First-principles data

Within r2SCAN, ordered Mg0.75Zn0.25Te in P-43m, cubic is found to have an adhesion work on the Ag(111) surface (r2SCAN meta-GGA) of 0.50 J m-2 and an adhesion-to-cohesion ratio for contact with silver (111) at the r²SCAN level of 0.28. Pnnm FeAs2(101) on Fd-3m MgAl2O4(100) was studied in r2SCAN+rVV10, where its minimum distance across the interface d_min equals 1.97 Å. Within r2SCAN+rVV10 with HSE06 band edges, rhombohedral PdCoO2(0001) on orthorhombic InVO4(001) (remark: this method failed a lab check: a barrier's change between two metals on one substrate) is found to have an n-type SBH of 2.16 eV and a p-type SBH of 2.49 eV. Within r2SCAN+rVV10, a film of monoclinic ScAl3N4(010) [wurtzite (11-20)] on rhombohedral MoS2(0001) is found to have a work of separation per unit area of 0.439 J m-2, a minimum distance across the interface d_min of 2.85 Å and an interfacial dipole shift of -0.278 eV. InGa2N3 in Cmc21 was studied in r2SCAN, where its shear elastic modulus equals 90 GPa and its elastic modulus (E) equals 232 GPa. Ge(001) with an Au overlayer was studied in r2SCAN, where its interfacial energy γ equals 0.479 J m-2. Within r2SCAN+rVV10, a film of trigonal SrMg2N2(0001) on rhombohedral Al2O3(0001) is found to have a work of separation per unit area of 2.25 J m-2, a minimum distance across the interface d_min of 1.84 Å and an interfacial dipole shift of 0.854 eV. Within r2SCAN+rVV10 with HSE06 band edges, cubic K2SiF6(111) on trigonal La2O2S(0001) is found to have an E_v(K2SiF6) - E_v(La2O2S) of -4.48 eV and an E_c(K2SiF6) - E_c(La2O2S) of 1.64 eV. Within r2SCAN+rVV10 with HSE06 band edges, orthorhombic ZrSi(001) on cubic Sc4C3(110), coincidence cell 2 (remark: this method failed a lab check: a barrier's change between two metals on one substrate) is found to have an n-type SBH of 0.440 eV and a p-type SBH of 0.529 eV. Within r2SCAN with hybrid band edges, 4H-SiC with an a-Ta0.5Tm0.5O1.71N0.19 overlayer (remark: a learned potential made the glass; 4f levels left out) is found to have a hole barrier height of 1.85 eV. Within r2SCAN+rVV10, R-3m TlBiS2(10-11) on I4/mmm Rb2HgO2(101) is found to have a work of separation per unit area of 0.598 J m-2, a minimum distance across the interface d_min of 2.37 Å and an interfacial dipole shift of 2.58 eV. Within r2SCAN, Na on Si(001) is found to have an interfacial energy γ of 0.353 J m-2. Within r2SCAN+rVV10, a film of cubic SrTiO3(100) on tetragonal Sr3Ti2O7(001) is found to have a work of separation per unit area of 2.91 J m-2, a minimum distance across the interface d_min of 1.95 Å and an interfacial dipole shift of 2.59 eV. Within r2SCAN+rVV10, Im-3m Cr(100) on Fm-3m Au(100) is found to have a work of separation per unit area of 3.66 J m-2, a minimum distance across the interface d_min of 2.78 Å and a work function difference (Cr minus Au) of -1.32 eV. a film of orthorhombic AgCu2PS4(010) on orthorhombic SrV2O6(100) was studied in r2SCAN+rVV10, where its work of separation per unit area equals 0.293 J m-2, its minimum distance across the interface d_min equals 1.97 Å and its interfacial dipole shift equals -1.01 eV. Cmc21 Ca3Ti2O7(100) on Fm-3m Li2Te(111) was studied in r2SCAN+rVV10, where its work of separation per unit area equals 0.981 J m-2, its minimum distance across the interface d_min equals 1.79 Å and its interfacial dipole shift equals -1.16 eV.